DFT results

Task: estimate the RPBE on rescaled r2SCAN geometries result for a free-standing (111) slab, 1.24 nm thick, of TiSi$_2$ in #70 (cell setting a shortest and c longest, 20 layers thick, Si termination top and bottom with the cut 0.28 Å above the next Si layer, ordered adsorbed N at 4.4 nm⁻² on the top side only) (remark: not checked against measurements; for the clean film: partly reconstructed from the ideal cut).
Answer: E$_{ads}$ per N atom (vs. ½ N$_2$, negative = exothermic, ZPE excluded) -0.84 eV